Computed values

## P substituting for Ru at the coincidence interface of RuAl(110) with O-terminated α-quartz SiO2(0001), one solute atom per 1.26 nm², matched at 10:6 surface cells, rotated by 0°, SiO2 strained by 1.1% and -1%
RPBE results
remark: not checked against measurements; an idealized interface, with no sites tried inside the SiO2; the partner has distorted; the host has moments that may be an artifact; the interface was relaxed in a higher electronic state
segregation energy from a substitutional site in bulk RuAl (negative if bound) (most stable site): -3.15 eV

## hydroxylated m-HfO2(-111) surface (OH coverage: 2.3 nm⁻² terminal, 2.3 nm⁻² bridging), band of the bend of OH bonded to two Hf (the highest in wavenumber of 3 such; 2 modes per cell) at the reacting site before the step O-H* + HfCp2Cl2 → O-Hf(C5H5)2Cl* + HCl, 1.3 nm² cell
r2SCAN+rVV10 results
remark: such values missed their lab check in r2SCAN+rVV10; other bonds also changed, which the equation doesn't show
harmonic wavenumber of the band's lowest mode: 824 cm-1
harmonic wavenumber of the band's highest mode: 835 cm-1

## TiSi (space group Pnma, orthorhombic), Cu diffusion via vacancies, on Ti's site, paired with a vacancy of Ti, axes b < c < a, rich limits set by the pure elements or spontaneous vacancies, ignoring other compounds
optB86b-vdW on r2SCAN geometries results
remark: the same calculation in r2SCAN missed its lab check; diffusion in real samples may be far faster
activation energy of diffusion with equilibrium vacancies (Ti-rich): 6.05 eV
activation energy of diffusion with equilibrium vacancies (Si-rich): 4.51 eV

## Zn2SnO4 (P4122) with Ge on 6.25% of the Zn sites (1.5×10²¹ cm⁻³), periodic array of neutral dopants, site beside 4 O, at the undoped r2SCAN lattice, site symmetry 2
DFT-r2SCAN results
remark: not checked against measurements; another form is close in energy, and other methods may prefer it
mean nearest-neighbor distance of Ge: 2.100 Å
shortest nearest-neighbor distance of Ge: 2.016 Å
longest nearest-neighbor distance of Ge: 2.184 Å
displacement of Ge from the lattice site: 0.03 Å
mean nearest-neighbor distance of the replaced atom in the undoped host: 1.994 Å
mean linear lattice strain if the cell were freed: 0.436 %